Q: What does a mean-field microkinetic model on rev-vdW-DF2 (worse than guessing on published processes) give for thermal atomic layer deposition of ruthenium on Ru(0001) from sequential pulses of ruthenocene, O₂ and NH₃ (doses: 10 Pa for 2 s then 100 Pa for 10 s then 100 Pa for 10 s, with 5 s purges) (remark: this model missed its lab check; the model has no sink for the precursor's carbon, so any that stays limits growth; self-limited growth, with solid RuO2 favoured)?
A: The net GPC (Ru, 300 °C) is 1.9 atoms/nm².